Computed values

When gaseous TiCl2(NH2)2 (name: diamidodichlorotitanium) is calculated with binary-encounter-Bethe (BEB) theory on Hartree-Fock orbitals with an ωB97M-V threshold (remark: not checked against measurements; Hartree-Fock's electronic state may differ from DFT's), the total cross section for ionization by electron impact at 10 eV is 0.00494 Å², the total cross section for ionization by electron impact at 12 eV is 0.276 Å², the total cross section for ionization by electron impact at 15 eV is 1.77 Å², the total cross section for ionization by electron impact at 20 eV is 5.07 Å², the total cross section for ionization by electron impact at 30 eV is 9.59 Å² and the total cross section for ionization by electron impact at 50 eV is 13.4 Å².

We ran binary-encounter-Bethe (BEB) theory on Hartree-Fock orbitals with an ωB97M-V threshold on gaseous FeCl(CO)3 (name: tricarbonylchloroiron) (remark: not checked against measurements; Hartree-Fock's electronic state may differ from DFT's; a ground state's spin is unsure) and found that its total cross section for ionization by electron impact at 10 eV is 0.0747 Å², its total cross section for ionization by electron impact at 12 eV is 0.390 Å², its total cross section for ionization by electron impact at 15 eV is 1.44 Å², its total cross section for ionization by electron impact at 20 eV is 3.37 Å², its total cross section for ionization by electron impact at 30 eV is 7.45 Å² and its total cross section for ionization by electron impact at 50 eV is 11.6 Å².